First-principles data

Formula  Symmetry  Case  Theory  Remark  Result
HfO4Zr  Pc  C_O–Mg_Hf pair, polar orthorhombic phase, Hf and Zr in alternate (001) planes, charge -1, spin 1/2, on the O site with 2 Hf and 1 Zr at a mean 2.11 Å, about C1 symmetry, nucleus: O with 2 Hf at 2.06 to 2.38 Å and 2 Zr at 2.14 to 2.18 Å, 2.51 Å from the atom with the most spin  r²SCAN on HSE06 geometries  in a test radical the isotropic part was over 25% off the all-electron value  ¹⁷O hyperfine coupling (Axx + Ayy + Azz)/3 -30.0 MHz; electron–nuclear dipolar coupling constant T for ¹⁷O (A∥ = A_iso + 2T) -5.68 MHz
amorphous mixed oxide of indium, gallium and zinc in the atomic proportions 2:1:3  -  Zn atom (bonded to 5 O; 3.64 Å from the defect) at interstitial H (charge +1; as a hydroxyl; nearest metals In at 2.5 Å, Zn at 2.6 Å, In at 2.6 Å, Zn at 2.7 Å and Zn at 2.8 Å)  r2SCAN  such values missed their lab check; a learned potential made the glass; the sign means little, as η is near 1  ⁶⁷Zn quadrupolar coupling constant C_Q 14.7 MHz; quadrupolar asymmetry parameter ηQ 0.99
the reaction Hdmap* → dmap* + H* on Al/Cu-terminated θ-CuAl2(101)  -  Hdmap: 1-dimethylamino-2-propanol, dmap: 1-dimethylamino-2-propoxide  RPBE//rev-vdW-DF2  not checked against measurements  reaction energy relative to isolated adsorbed species, without coadsorbate interactions -0.78 eV
In_Hf near the a-HfO2/a-InGaZnO4 interface  -  1.5 Å from interface 1 in a-HfO2, coordinated by 6 O  HISS  one site in one model; shallow levels aren't counted; includes a wider rearrangement of the stack  equilibrium charge state for EF = E_VBM of a-InGaZnO4 1 e; stable charge state with the Fermi level at the conduction band minimum of a-InGaZnO4 -1 e
elementary step SiH2Cl2(ads) → SiH2Cl(ads) + Cl(ads) on CH2CHCH2-precovered (2.9 nm⁻²) δ-Ni2Si(100) with Ni termination, indexed in the b < a < c setting  -  cell cross-section 1.05 nm^2  RPBE//rev-vdW-DF2  the layer rearranges into a higher form than its reference, and a lower one may exist  barrier height from the adsorbed reactant to the transition state 1.12 eV; transition-state energy relative to the separately adsorbed products 1.14 eV; transition-state energy relative to the gas-phase reactant 1.07 eV; TS energy shift, covered minus clean surface, gas-referenced 1.40 eV
gas-phase oxidative addition Mo(EtCp)2 + H2 → MoH2(EtCp)2  -  -  ωB97M-V//ωB97X-D3(BJ)  this method missed its lab check on transition metals' reaction enthalpies  molar reaction enthalpy ΔrH at T = 298 K -106.6 kJ/mol; Gibbs free energy of reaction at 100 °C and 1 bar -54.4 kJ/mol; Gibbs free energy of reaction at 200 °C and 1 bar -40.2 kJ/mol; Gibbs free energy of reaction at 300 °C and 1 bar -25.7 kJ/mol; Gibbs free energy of reaction at 400 °C and 1 bar -11.3 kJ/mol
a-GeSe  -  reaction Ge-Ge + H2O → Ge-OH + H-Ge of one molecule with one Ge-Ge bond, at one 2.65 Å bond picked for a low transition state, with the attacked Ge bonded to 2 Se and 2 Ge, and the leaving Ge to 2 Se and 2 Ge at angles of 99°, 108° and 140° to the bond, at the transition state  r²SCAN+rVV10  a learned potential made the glass; the highest of 2 saddles  Bader charge on the attacked Ge atom 0.76 e; partial charge (Bader) on the leaving Ge 0.38 e; AIM charge on the oxygen atom from the reactant molecule -1.27 e; q_Bader(transferred H) 0.56 e
Zn_Si near the a-SiO2/a-InGaZnO4 interface  -  1.1 Å from interface 1 in a-SiO2, coordinated by 4 O  r2SCAN  one site in one model; one charge is only metastable; includes a wider rearrangement of the stack; involves a charge at which the stack's own anions bond to each other; not converged with the cell's size; the same calculation in HSE06 missed its lab check  trap energy ET − EV for the +1/0 transition, with respect to the a-InGaZnO4 valence band -0.02 eV
GaN  -  Ru_Ga, charge -1, spin 2, about Cs symmetry, nucleus: N with 3 Ga at 1.90 Å and 1 Ru at 2.13 Å, 2.13 Å from the atom with the most spin  PBEsol on HSE06 geometries  the ground state is unsure  isotropic hyperfine parameter A_iso of ¹⁴N 3.37 MHz; ¹⁴N dipolar HFCC A_dip (A∥ = A_iso + 2A_dip) 0.76 MHz; ¹⁴N quadrupole coupling constant e²qQ/h -0.79 MHz; ∫(ρ↑ − ρ↓) dV over the atom's Voronoi cell 0.185 electrons
amorphous In-Zn oxide (In:Zn = 1:5)  -  O atom (bonded to 1 In and 3 Zn; 3.53 Å from the defect) at an O vacancy (charge 0; the missing O was bonded to 1 In and 3 Zn; nearest metals Zn at 1.6 Å, Zn at 2.1 Å, Zn at 2.3 Å, In at 2.6 Å and Zn at 3.3 Å)  LAK on r²SCAN geometries  such values missed their lab check; a learned potential made the glass  ¹⁷O quadrupolar coupling constant C_Q -1.89 MHz
C_i near the Al2O3/4H-SiC(0001) interface  -  d = 0.5 Å into a-Al2O3, interface 2 (4H-SiC C face, (000-1)), 1C+3Si bonded at charge +2, 2Al+1C+1Si bonded at charge -4  HSE06  one site in one model; its depth differs with its charge  total spin magnetisation in charge state +2 0.00 μ_B; nearest-neighbor distance of the C atom, to C, charge state +2 1.270 angstrom; IAO charge of the C atom, charge state +2 -0.64 e
TaC  Fm-3m  Os migration by the vacancy mechanism, on C's site, paired with a vacancy of C  r2SCAN  this method missed its lab check  diffusion activation energy at constant vacancy concentration 2.59 eV